DFT results

an O vacancy with added 2 H near the interface of amorphous Al2O3 on amorphous InGa3Zn2O8, 1.1 Å into the amorphous InGa3Zn2O8 from interface 1 by HSE (remark: one site in one model; one charge is only metastable; the glass itself may hold the carrier; includes a wider rearrangement of the stack; this method missed its lab check) → trap energy ET − EV for the +2/0 transition, with respect to the a-InGa3Zn2O8 valence band 3.59 eV
amorphous 1:3:2 indium-gallium-zinc oxide, O atom (bonded to 2 Ga and 2 Zn; 2.77 Å from the defect) at interstitial H (charge -1; as H on metal; nearest metals Zn at 1.6 Å, Ga at 2.2 Å, Zn at 2.7 Å, Ga at 2.9 Å and In at 3.0 Å) by r²SCAN (remark: such values missed their lab check; a learned potential made the glass; usually not the lowest form at this charge) → C_Q(¹⁷O) 2.80 MHz, quadrupolar asymmetry parameter ηQ 0.10